Simulation summary

r2SCAN run on PtZn2Al in P63/mmc, Si substituting for Al, 1 in 8 finished: mean density of states in a window of roughly ±0.4 eV centred on EF = 0.192 states/eV per atom